First-principles data

Formula & Symmetry & Case & Method & Remark & Result & measured \\
\hline
HP-clinoenstatite magnesium metasilicate & - & +2% (100) biaxial strain & mBEEF & - & median photon energy hν for optical transitions 13.71 eV & - \\
Ga4N3F3 & Cm, no. 8 & - & PBEsol & doubtful & direction-averaged hole mass m_h (harmonic mean) 4.358 m₀ & - \\
scandium orthoaluminate & R-3, no. 148 & - & PBEsol & - & static dielectric constant ε_0 17 & - \\
TiIrSi & Pnma, no. 62 & +0.5% uniaxial deformation along [001] & PBEsol+DMFT & - & largest screened d-shell local moment in the paramagnetic phase 0.184 μ_B; max. instantaneous d moment 1.603 μ_B; quasiparticle mass renormalisation 1.143 & - \\
AsOF & Cc & +1% biaxial strain in the (100) plane & PET-OMat-S+D3(BJ) (machine-learned potential) & - & volume 17 A^3/atom & - \\
copper aluminum sulfide & R-3m, no. 166 & - & PBEsol & - & theoretical smallest valence-to-conduction band gap at the same k-point 2.005 eV & CuAlS2 (chalcopyrite, I-42d): band gap 3.5 eV \\
Sr2BiSbO6 & C2/m, no. 12 & - & SevenNet-l3i5 (machine-learned potential) & - & Voigt–Reuss–Hill shear modulus 41.76 GPa; aggregate Young's modulus Y (VRH) 112.6 GPa; polycrystalline Poisson's ratio ν (Hill average) 0.348; longitudinal wave speed c_L in a polycrystal 5.232 km s⁻¹; speed of sound (shear waves, polycrystal) 2.527 km s⁻¹; Debye temperature from elastic constants 340.7 K & - \\
DyAgSe2 & R-3m & - & MACE-MPA-0 (machine-learned potential) & without LO-TO splitting & ω_max(Γ) 152 cm⁻¹ & - \\